BiFrF6 [R-3, No. 148] | r²SCAN | distance to the convex hull: 0.0 meV atom⁻¹ | D_calc: 5.77 g/cm^3 | formation energy with SOC: -2.327 eV atom⁻¹
PdNiHf4 [P4/mcc, No. 124] | r²SCAN | lightness in the CIE L*a*b* color space: 81 | CIELAB red-green coordinate a*: -1 | CIELAB yellow-blue coordinate b*: 9 | CIELAB chroma C*: 9
Ni7Si2Sb [I4/mmm] | r²SCAN | reflectivity (450 nm): 47 % | reflectivity (550 nm): 57 % | reflectivity (633 nm): 60 % | reflectivity (650 nm): 61 %
NiSrSiN [P4/nmm, No. 129] | r²SCAN | E_f: -0.91 eV atom⁻¹
C17H21N [P-1, No. 2] | r2SCAN+rVV10 | rate of change of the band gap with pressure: -151 meV/GPa | computed V(dE_g/dV): 1.60 eV | computed slope of the minimum direct gap vs. ln(V/V_0): 1.54 eV | bulk modulus of elasticity: 10.6 GPa
Al2Ni6Ho3 [Im-3m, No. 229] | r²SCAN | second-order elastic constant C11: 169 GPa | second-order elastic constant C12: 84.5 GPa | second-order elastic constant C44: 73.2 GPa
ZnAlVO4 [Imma] | HSE | size of the largest magnetic moment inside any vanadium atomic sphere: 1.54 μ_B
Pd8Sb3 [R-3c] | r²SCAN | maximum ρλ over the transport axes: 31.1 ×10⁻¹⁶ Ω m²
NbZr2Te4 [C2/m, No. 12] | r2SCAN+rVV10 | n(Te 5p) per atom summed over filled states: 4.3 | occupied Te 5p band centre relative to E_F: -3.62 eV
MnCa2SbO6 [P-1, No. 2] | HSE | computed minimum vertical gap between the valence and conduction bands: 2.48 eV | computed band-gap energy (incl. SOC): 2.38 eV
AuSrAs2 [Cmcm, No. 63] | r²SCAN | position of the reflectivity dip: 500 nm | reflectance at the dip: 35 %
C7H6CuN4 [Cmcm] | r2SCAN+rVV10 shifted to the HSE06 gap | refractive index n_a at 589 nm: 1.77 | refractive index n along [010] at λ = 589 nm: 1.62 | c-axis refractive index at 589 nm: 1.87